DFT results

formula  case  theory  remark  surface energy (mean of both faces, relative to the equally strained crystal) [J/m²]  energy relative to the bulk monoclinic (P21/c) phase without strain [meV per cation]
antipolar o-HfO2 (211) film (Pbca, freestanding, 5 cation layers thick)  indexing cell 10.0 × 5.2 × 5.0 Å, biaxial strain: +1.5%, adsorbates: none  one-shot HSE06 on r2SCAN+rVV10 orbitals and geometries  not checked against measurements; it may have no barrier to the lower form; only metastable  1.3  451.8